r2SCAN predicts that ordered Mg0.5Cd0.5Zn2P2 (C2/m) has an enthalpy of mixing ΔH_mix from the P-3m1 end members MgZn2P2 and CdZn2P2 of 5.689 meV atom⁻¹.